DFT results

Al2TlTeBr5 (P-1) by DD-r2SCANH with spin-orbit coupling -> excess of the least direct gap over the band gap by DD-r2SCANH 0.03 eV
BaLi2GeS4 (I-42m) by DD-r2SCANH with spin-orbit coupling -> excess of the least direct gap over the band gap by DD-r2SCANH 0.00 eV
LiSbS2 (Pnma) by DD-r2SCANH with spin-orbit coupling -> excess of the least direct gap over the band gap by DD-r2SCANH 0.00 eV
K2PdC2 (P-3m1) by DD-r2SCANH with spin-orbit coupling -> excess of the least direct gap over the band gap by DD-r2SCANH 0.03 eV
yttrium protactinium oxide YPaO4 (C2/m) by DD-r2SCANH with spin-orbit coupling -> excess of the least direct gap over the band gap by DD-r2SCANH 0.06 eV
2H-AlAuO2 (P6_3/mmc) by DD-r2SCANH with spin-orbit coupling -> excess of the least direct gap over the band gap by DD-r2SCANH 0.73 eV
zirconium sulfide ZrS3 (P2_1/m) by DD-r2SCANH with spin-orbit coupling -> excess of the least direct gap over the band gap by DD-r2SCANH 0.03 eV
cesium magnesium phosphide CsMgP (P4/nmm) by DD-r2SCANH with spin-orbit coupling -> excess of the least direct gap over the band gap by DD-r2SCANH 0.04 eV
lutetium fluoride LuF3 (R-3) by DD-r2SCANH with spin-orbit coupling -> excess of the least direct gap over the band gap by DD-r2SCANH 0.00 eV
AlPO4 (Cmcm) by DD-r2SCANH -> excess of the least direct gap over the band gap by DD-r2SCANH 0.10 eV
thallium barium lutetium fluoride TlBaLuF6 (P-6) by DD-r2SCANH with spin-orbit coupling -> excess of the least direct gap over the band gap by DD-r2SCANH 0.00 eV
Cu3VO4 (I-42m) by DD-r2SCANH with spin-orbit coupling -> excess of the least direct gap over the band gap by DD-r2SCANH 0.16 eV
thallium copper thorium selenide TlCuThSe3 (Cmcm) by DD-r2SCANH with spin-orbit coupling -> excess of the least direct gap over the band gap by DD-r2SCANH 0.12 eV
lead titanium oxide Pb3TiO5 (P1) by DD-r2SCANH with spin-orbit coupling -> excess of the least direct gap over the band gap by DD-r2SCANH 0.06 eV
tetragonal CsAuCl3 perovskite (I4/mmm) by DD-r2SCANH with spin-orbit coupling -> excess of the least direct gap over the band gap by DD-r2SCANH 0.04 eV
lutetium yttrium aluminum oxide LuYAl2O6 (P2_1/m) by DD-r2SCANH with spin-orbit coupling -> excess of the least direct gap over the band gap by DD-r2SCANH 0.05 eV
radium barium hafnium oxide RaBaHf2O6 (P4/mmm) by DD-r2SCANH with spin-orbit coupling -> excess of the least direct gap over the band gap by DD-r2SCANH 0.00 eV
sodium bismuth aluminum oxide Na4BiAlO6 (C2) by DD-r2SCANH with spin-orbit coupling -> excess of the least direct gap over the band gap by DD-r2SCANH 0.04 eV
Li3PS4 (Pmc2_1) by DD-r2SCANH -> excess of the least direct gap over the band gap by DD-r2SCANH 0.04 eV
cesium rubidium chloride CsRbCl2 (Pmma) by DD-r2SCANH with spin-orbit coupling -> excess of the least direct gap over the band gap by DD-r2SCANH 0.00 eV
SrP2O6 (C2) by DD-r2SCANH with spin-orbit coupling -> excess of the least direct gap over the band gap by DD-r2SCANH 0.12 eV
PdK2Br3F3 (R3m) by DD-r2SCANH with spin-orbit coupling -> excess of the least direct gap over the band gap by DD-r2SCANH 0.16 eV
HgBrCl (Pnma) by DD-r2SCANH with spin-orbit coupling -> excess of the least direct gap over the band gap by DD-r2SCANH 0.00 eV
Na7C2O6F3 (P-6) by DD-r2SCANH -> excess of the least direct gap over the band gap by DD-r2SCANH 0.13 eV
Y2Mg6S9 (P-31m) by DD-r2SCANH with spin-orbit coupling -> excess of the least direct gap over the band gap by DD-r2SCANH 0.24 eV
Na3AuO3 (P42/mnm) by DD-r2SCANH with spin-orbit coupling -> excess of the least direct gap over the band gap by DD-r2SCANH 0.09 eV
RbAuF4 (P4/mbm) by DD-r2SCANH with spin-orbit coupling -> excess of the least direct gap over the band gap by DD-r2SCANH 0.05 eV
scheelite-type PbWO4 (I41/a) by DD-r2SCANH with spin-orbit coupling -> excess of the least direct gap over the band gap by DD-r2SCANH 0.12 eV
LaYN2 (R-3m) by DD-r2SCANH with spin-orbit coupling -> excess of the least direct gap over the band gap by DD-r2SCANH 0.00 eV
Ta3O7F (Cmmm) by DD-r2SCANH with spin-orbit coupling -> excess of the least direct gap over the band gap by DD-r2SCANH 0.43 eV
NaSi2O4(OH) (P1) by DD-r2SCANH -> excess of the least direct gap over the band gap by DD-r2SCANH 0.04 eV
KSi2N3 (Cmc2_1) by DD-r2SCANH -> excess of the least direct gap over the band gap by DD-r2SCANH 0.43 eV